First-principles data

amorphous multicomponent oxide with In, Ga and Zn cations in a mole ratio of 3:1:1, O atom (bonded to 4 In at 2.13 to 2.35 Å), melt-quench model no. 8, without defects by LAK on r2SCAN geometries (remark: such values missed their lab check; a learned potential made the glass) -> NQCC C_Q for ¹⁷O 2.48 MHz
amorphous In-Ga-Zn oxide (In:Ga:Zn = 2:1:2), O atom (bonded to 2 In and 1 Ga; 2.76 Å from the defect) at an O vacancy with one H 2.9 Å away (charge -1; as H on metal; the missing O was bonded to 2 Ga and 1 Zn; the metals nearest to the vacant site are In at 2.1 Å, In at 2.1 Å, Zn at 2.2 Å, Zn at 3.3 Å and Ga at 3.4 Å) by HSE06 on r2SCAN geometries (remark: such values missed their lab check; a learned potential made the glass; it may ionize in a larger cell; metals trap two of the electrons, and in HSE06 such forms are almost never as stable as charge +1; includes a lasting rearrangement of the glass) -> NQCC C_Q for ¹⁷O 6.24 MHz